DFT results

Q: What does AM05 give for CaMgAl₄ [F4̄3m]?
A: The density of states N(E) averaged over approximately EF ± 0.4 eV is 0.539 states/eV per atom.

Task: estimate the r2SCAN result for Hg on the In site (Hg_In) (next to 1 As and 5 Sb) in In₇As₃Sb₄ [C2/m] (substituted fraction x = 1/21).
Answer: density of states N(E) averaged over approximately EF ± 0.4 eV 0.486 states/eV per atom

Q: What does r2SCAN+rVV10 give for GeSe [Amm2]?
A: The density of states N(E) averaged over approximately EF ± 0.4 eV is 0.086 states/eV per atom.

Q: What does HSE06 give for Ca on the Pd site (Ca_Pd) (site 2 of 2) in D022 Pd₃In (substituted fraction x = 1/24)?
A: The density of states N(E) averaged over approximately EF ± 0.4 eV is 0.271 states/eV per atom.

Task: estimate the LDA result for B substituting for C in rock-salt ZrC [Fm-3m] (1 in 16).
Answer: density of states N(E) averaged over approximately EF ± 0.4 eV 0.189 states/eV per atom

Q: What does r2SCAN give for a neutral Pt monovacancy (V_Pt) (next to 3 Ge and 10 Pt) in Pt₅Ge [C2/m] (simulation box of 36 atoms)?
A: The density of states N(E) averaged over approximately EF ± 0.4 eV is 0.729 states/eV per atom.

Q: What does HSE12 give for Fe substituting for Pd in PdIn [Pm-3m] (25% Fe)?
A: The density of states N(E) averaged over approximately EF ± 0.4 eV is 0.257 states/eV per atom, the spin polarization near the Fermi level is -9.30 %, the total spin moment per cell is 2.306 μB and the highest spin magnetic moment among all atomic sites is 3.018 μB.

Task: estimate the LDA result for neutral H at an interstitial site (Hᵢ) in In₄NP₂As [Pmm2] (simulation box of 32 atoms).
Answer: density of states N(E) averaged over approximately EF ± 0.4 eV 0.126 states/eV per atom